Simulation summary

1. Σ75 (7-51)[11-2] symmetric tilt grain boundary in rock-salt TiN: r2SCAN + Landauer transport (remark: this method missed its lab check on pure metals' clean boundaries; may not be converged) specific resistance 0.798 fΩ m², mean electron reflection probability 50.1 %, Landauer conductance per area 0.6280 ×10¹⁵ S/m²
2. β-Si3N4(0001) with 6.0 NH2 and 6.0 NH per nm², gain peak (mostly the symmetric C-H stretch of CH3 bonded to N) in the infrared difference spectrum (after less before, reacting groups only, field normal to the surface, 20 cm-1 line width) of the step N-H* + HfCp(NMe2)3 → N-Hf(C5H5)(NMe2)2* + HNMe2, 1.5 nm² cell: r2SCAN+rVV10 (remark: not checked against measurements; the product may have lower forms) infrared intensity gained (per cell, as that of one line of the same height) 130 km/mol
3. Cu2O(100) with 5.6 bridging OH per nm² (a model of copper's native oxide), inhibitor layer of aniline (bound by aniline + OH* → C6H6N* + H2O), 1.43 nm² cell: r2SCAN+rVV10 (remark: this method missed its lab check on layers' densities and losses) saturation coverage (until sites run out or further molecules gain over 0.5 eV less than the first) 4.2 molecules per nm²
4. InGaZnO₄ (P2/m), vacancy–tin complex (VGa–SnIn), Ga and Zn ordered in rows, charge -1, spin 1/2, on the In site with 6 O at a mean 2.19 Å, about C1 symmetry, nucleus: Zn with 4 O at 1.95 to 2.01 Å, 1.98 Å from the atom with the most spin: DD-PBE0 on HSE06 geometries (remark: the isotropic part lacks core polarization) isotropic ⁶⁷Zn hyperfine coupling a -17.4 MHz, axial ⁶⁷Zn hyperfine coupling b (A∥ = a + 2b) -1.82 MHz
5. a-InGaZnO (In:Ga:Zn = 3:2:1), O atom (bonded to 2 Ga and 2 Zn at 1.90 to 2.05 Å), quenched structure 2, no defects: DFT-r2SCAN (remark: such values missed their lab check; a learned potential made the glass) quadrupole coupling C_Q of ¹⁷O 2.59 MHz, field-gradient asymmetry η 0.31
6. Pd on N's site in free-standing monolayer h-BN: r2SCAN+rVV10 (remark: the conduction band edge is a weakly bound state; such values missed their lab check) transition level below conduction band (+1/0) 3.41 eV, transition level below conduction band (0/-1) 0.73 eV
7. gas-phase dissociative electron attachment e⁻ + MeNO2 → CH2NO2 + H⁻, parent molecule: nitromethane: CCSD(T)//ωB97X-D3(BJ) (remark: not checked against measurements) thermochemical threshold energy at 0 K 3.58 eV
8. a-InGaZnO (In:Ga:Zn = 1:1:4), Zn atom (bonded to 4 O; to 5 O without the defect; 2.56 Å from the defect) at an O vacancy (charge +2; the missing O was bonded to 1 Ga and 3 Zn; nearest metals Zn at 2.2 Å, Zn at 2.4 Å, Ga at 2.4 Å, Zn at 2.6 Å and Ga at 3.1 Å): LAK on r2SCAN geometries (remark: such values missed their lab check; a learned potential made the glass) quadrupole coupling C_Q of ⁶⁷Zn 27.9 MHz